Compound	Case	Method	Remark	Result
Si(100)-(2×1):F with one F on each dimer atom	etch step (*Si)2(*SiF)SiF + Br(g) → (*Si)2SiBrF + *SiF• (Br• breaking the Si-Si dimer bond), 1.18 nm² cell	r2SCAN+rVV10	without the halogen atom's spin-orbit coupling	ZPE correction to the reaction energy (separated reactants → product) 0.01 eV
β-Si3N4(10-10) (clean surface)	etch step F2(g) → 2 F (each on 1 Si), with the surface's N-Si and N-Si and N-Si parted (F2 breaking its F-F bond), 1.32 nm² cell	r2SCAN+rVV10	-	zero-point energy correction to the reaction energy relative to the separated reactants 0.08 eV